1. gas-phase dissociative ionization e⁻ + IrH(chd) → Ir(chd) + H⁺ + 2 e⁻, chd: 1,3-cyclohexadiene: r2SCAN-D4//ωB97X-D3(BJ) (remark: not checked against measurements) thermodynamic threshold (T = 0 K) 17.33 eV
2. In-Zn-O in the amorphous phase (In:Zn at. ratio 5:1), In atom (bonded to 6 O at 2.14 to 2.32 Å), defect-free quenched configuration #2: HSE06 on r2SCAN geometries (remark: such values missed their lab check, which had only other elements; a learned potential made the glass) C_Q(¹¹⁵In) -130 MHz
3. the reaction SiHCl2* → SiCl2* + H* on Si-terminated MnP-type RhSi(011) (axes b < a < c): r2SCAN+rVV10//rev-vdW-DF2 (remark: not checked against measurements) reaction energy relative to isolated adsorbed species, without coadsorbate interactions -0.17 eV
4. gas-phase dissociative ionization e⁻ + MoO2Cl(OMe) → MoO2(OMe) + Cl⁺ + 2 e⁻: r2SCAN-D4//ωB97X-D3(BJ) (remark: not checked against measurements) thermodynamic threshold (T = 0 K) 17.49 eV
5. Lu2Ni12As7 (P-6), r2SCAN structure: LAK + Boltzmann transport with a constant relaxation time (remark: the same calculation in r2SCAN missed its lab check on Hall coefficients for a constant mean free path; so anisotropic that a polycrystal's value can lie far from the mean) weak-field ordinary Hall coefficient at 295 K with the magnetic field along the a axis 3.52 ×10⁻¹⁰ m³/C, weak-field ordinary Hall constant at 295 K for a c-axis field (positive if hole-like) 15.0 ×10⁻¹⁰ m³/C, orientation-averaged normal Hall coefficient at 295 K (low field, negative for n-type conduction) 7.34 ×10⁻¹⁰ m³/C
6. transfer of the cyclic ligand from Co(cyclo[C(CHCH₃)CHCHCHCH])* to the Si-terminated CoSi₂(111) surface, leaving a bare Co adatom: rev-vdW-DF2 (remark: the program warned about an electronic state) stretched Co-C bond length in the TS geometry (bond breaking) 3.07 angstrom, magnitude of the TS imaginary frequency with the slab atoms held fixed 37 cm-1, total net Bader charge of the adsorbed species in the TS geometry -1.18 e, ZPE(TS) − ZPE(reactant state) -0.06 eV
7. Si-I, Crᵢ-B_Si complex, charge +1, spin 2, about Cs symmetry, nucleus: Si with 4 Si at 2.35 to 2.36 Å, 4.81 Å from the atom with the most spin, mean of 3 alike: HSE06 (remark: the isotropic part lacks core polarization) isotropic ²⁹Si hyperfine parameter A_iso -5.47 MHz, ²⁹Si anisotropic hyperfine parameter b (with A∥ = a + 2b) -0.68 MHz
8. RuAl (Pm-3m), free-standing 0.57 nm diameter [111] nanowire, 10 atoms per repeat, as Al5Ru5, 300 K, current along the wire: r2SCAN (remark: not checked against measurements; magnetic here, unlike the bulk, perhaps spuriously; a lower magnetic state may have been missed) conductance in the ballistic limit (Fermi energy shifted by -0.2 eV) 2.07 G₀, conductance in the ballistic limit (Fermi energy shifted by -0.1 eV) 2.13 G₀, conductance in the ballistic limit (Fermi energy shifted by +0.1 eV) 1.80 G₀, conductance in the ballistic limit (Fermi energy shifted by +0.2 eV) 2.30 G₀
9. bare Ru(0001) slab, reaction Ru(EtCp)2 → C14H17Ru* + H* (by C-H scission; Ru(EtCp)2 = bis(ethylcyclopentadienyl)ruthenium) at a full inhibitor layer of (dimethylamino)trimethylsilane (bound by SiMe3(NMe2) → SiC5H14N* + ½ H2; 1.9 per nm²), less one molecule per cell,, 1.57 nm² of surface per supercell: optB88-vdW//r2SCAN+rVV10 (remark: not checked against measurements; an unconfirmed saddle) TS energy relative to separated reactants -0.91 eV, TS energy on the inhibited surface relative to that on the uninhibited surface, each at its best site 0.77 eV
10. gaseous Ta(NtBu)(NMe2), name: (tert-butylimido)(dimethylamido)tantalum: ωB97M-V without VV10//ωB97X-D3(BJ) dipole moment μ 2.38 D
11. homogeneous gas reaction GeH₄ + H → GeH₃ + H₂ (abstraction by H): ωB97M-V//ωB97X-D3(BJ) κ_Eckart (highest TS, 100 °C) 1.4, κ_Eckart (highest TS, 200 °C) 1.2, κ_Eckart (highest TS, 300 °C) 1.2, κ_Eckart (highest TS, 400 °C) 1.1
12. amorphous HfO2 with 6.7 OH per nm², reaction O-H* + HfCl4 → O-HfCl3* + HCl at a full inhibitor layer of bis(dimethylamino)dimethylsilane (bound by SiMe2(NMe2)2 + H* → SiC4H12N* + C2H7N; 1.7 per nm²), less one molecule per cell,, 1.19 nm² cell: HSE06-D3(BJ)//r2SCAN+rVV10 (remark: not checked against measurements; one patch of a glass that a learned potential made) energy of the separated products relative to the separated reactants -1.48 eV